First-principles data

| Compound | Symmetry | Functional | Remark | Result |
|---|---|---|---|---|
| TiSiC2 | P63mc | vdW-DF-cx | - | harmonic average of the effective mass of holes over crystal directions 0.644 m_e |
| Li$_2$MgPbSe$_3$S | P1, triclinic | TPSS | - | harmonic average of the effective mass of holes over crystal directions 0.556 m_e |
| AgTaCl$_6$ | R$\bar{3}$, rhombohedral | r2SCAN meta-GGA | doubtful | harmonic average of the effective mass of holes over crystal directions 2.706 m_e |
| ZnZrPbO$_5$ | P$\bar{1}$, triclinic | r2SCAN meta-GGA | doubtful | harmonic average of the effective mass of holes over crystal directions 2.339 m_e |
| In$_2$Al$_2$AsSb$_3$ | P$\bar{4}$m2, tetragonal | r²SCAN+SOC | - | harmonic average of the effective mass of holes over crystal directions 0.101 m_e |
| NaBaAlH$_6$ | F$\bar{4}$3m, cubic | r2SCAN meta-GGA | - | harmonic average of the effective mass of holes over crystal directions 0.783 m_e |
| calcium thioaluminate | I422, tetragonal | TASK | - | harmonic average of the effective mass of holes over crystal directions 1.194 m_e |
| Sr2BaPbTe4 | P2/m | DFT (PBEsol) | - | harmonic average of the effective mass of holes over crystal directions 0.516 m_e; G$_{Hill}$ 20.08 GPa; Hill-averaged Young's modulus 50.90 GPa; Poisson's ratio from the Hill-averaged bulk and shear moduli 0.268; polycrystalline P-wave velocity 3.307 km s⁻¹ |
| Mg$_3$Zn$_3$S$_2$Se$_2$Te$_2$ | C2, monoclinic | DFT (PBEsol) | doubtful | harmonic average of the effective mass of holes over crystal directions 0.359 m_e |
| GaAl$_2$As$_3$ | C222, orthorhombic | r2SCAN meta-GGA | - | harmonic average of the effective mass of holes over crystal directions 0.221 m_e; G$_{Hill}$ 45.66 GPa; Hill-averaged Young's modulus 113.9 GPa; Poisson's ratio from the Hill-averaged bulk and shear moduli 0.247; theoretical Vickers hardness (H$_v$, empirical model) 6.895 GPa |
| Ca2SrWO6 | C2/m | r2SCAN meta-GGA | doubtful | harmonic average of the effective mass of holes over crystal directions 2.908 m_e |
| CsKMg$_2$As$_2$ | P4mm, tetragonal | r2SCAN meta-GGA | - | harmonic average of the effective mass of holes over crystal directions 0.654 m_e |
| lithium tetraiodoaluminate | I$\bar{4}$, tetragonal | DFT (PBEsol) | - | harmonic average of the effective mass of holes over crystal directions 1.255 m_e; G$_{Hill}$ 3.33 GPa; Hill-averaged Young's modulus 8.43 GPa; elastic stiffness constant C$_{11}$ 8.89 GPa; elastic stiffness constant C$_{12}$ 2.25 GPa |
| Sc$_2$In$_2$YN$_5$ | R3m, rhombohedral | r2SCAN meta-GGA | - | harmonic average of the effective mass of holes over crystal directions 0.431 m_e |
| Ba$_2$PdO$_4$ | Cmmm, orthorhombic | r²SCAN+D3(BJ) | - | harmonic average of the effective mass of holes over crystal directions 1.163 m_e |
| Lu$_2$TiO$_5$ | C2/c, monoclinic | AK13 | doubtful | harmonic average of the effective mass of holes over crystal directions 3.467 m_e |
| Li2TiCl6 | R-3 | DFT-LDA | - | harmonic average of the effective mass of holes over crystal directions 1.491 m_e |
| KBe$_4$As$_3$ | P4/mmm, tetragonal | r2SCAN meta-GGA | - | harmonic average of the effective mass of holes over crystal directions 0.285 m_e |
| tetragonal LuSb2O4Cl | P4/mmm | r²SCAN+D3(BJ) | - | harmonic average of the effective mass of holes over crystal directions 0.780 m_e |
| CsRbS | P6$_3$/mmc, hexagonal | DFT-LDA | doubtful | harmonic average of the effective mass of holes over crystal directions 0.629 m_e |
| CsZnCdBO$_3$Cl$_2$ | R3, rhombohedral | DFT-LDA | - | harmonic average of the effective mass of holes over crystal directions 2.326 m_e; G$_{Hill}$ 10.19 GPa; Hill-averaged Young's modulus 27.81 GPa; frequency of the highest optical mode at Γ in the computed cell 1257 cm-1; energy relative to the composition-weighted average of CsZn$_2$BO$_3$Cl$_2$ and CsCd$_2$BO$_3$Cl$_2$ in their R32 forms -0.195 meV/atom; Poisson's ratio from the Hill-averaged bulk and shear moduli 0.364 |
| BAl$_2$PAs$_2$ | I$\bar{4}$m2, tetragonal | DFT (PBEsol) | - | harmonic average of the effective mass of holes over crystal directions 0.258 m_e; G$_{Hill}$ 53.63 GPa; Hill-averaged Young's modulus 134.7 GPa; elastic stiffness constant C$_{11}$ 170.6 GPa; elastic stiffness constant C$_{12}$ 31.95 GPa |
| Rb2K3NaF6 | C2 | r²SCAN+D3(BJ) | doubtful | harmonic average of the effective mass of holes over crystal directions 5.130 m_e |
| MgAl$_4$As$_4$Se | R3m, rhombohedral | DFT-LDA | - | harmonic average of the effective mass of holes over crystal directions 0.312 m_e |
| LiAl2S3I | Cm | DFT-LDA | doubtful | harmonic average of the effective mass of holes over crystal directions 0.716 m_e |
| MgZnGeSeS3 | P1 | r2SCAN meta-GGA | doubtful | harmonic average of the effective mass of holes over crystal directions 0.560 m_e |
| Pb$_2$CdI$_6$ | P$\bar{3}$1m, trigonal | SCAN+rVV10 | - | harmonic average of the effective mass of holes over crystal directions 0.683 m_e |
| InAt$_3$ | C2/m, monoclinic | DFT-LDA | - | harmonic average of the effective mass of holes over crystal directions 0.890 m_e |
| Rb$_2$PbF$_2$Cl$_2$ | I4/mmm, tetragonal | r²SCAN+rVV10+SOC | - | harmonic average of the effective mass of holes over crystal directions 0.597 m_e |
| Pb$_7$STe$_6$ | R$\bar{3}$m, rhombohedral | DFT (PBEsol) | - | harmonic average of the effective mass of holes over crystal directions 0.111 m_e; G$_{Hill}$ 27.44 GPa; Hill-averaged Young's modulus 68.80 GPa; elastic stiffness constant C$_{11}$ 81.79 GPa; elastic stiffness constant C$_{12}$ 22.27 GPa |
| Mg2MnI6 | C2/m | DFT-LDA | doubtful | harmonic average of the effective mass of holes over crystal directions 1.484 m_e |
| KNa$_4$CuO$_2$Se | P4/mmm, tetragonal | r2SCAN meta-GGA | doubtful | harmonic average of the effective mass of holes over crystal directions 2.152 m_e |